Computed values

Q: What does r2SCAN+rVV10 give for hexafluoroacetylacetone (enol) adsorbed on bare MgO(100) (coverage 0.71 per nm², intact) (remark: at best metastable, as a reacted form is lower in r2SCAN+rVV10; a bond of the surface opens)?
A: The shortest C-Mg bond length between adsorbate and surface is 2.39 angstrom, the shortest F-Mg bond length between adsorbate and surface is 2.26 angstrom, the shortest O-Mg bond length between adsorbate and surface is 2.08 angstrom and the shortest C-O bond length between adsorbate and surface is 1.45 angstrom.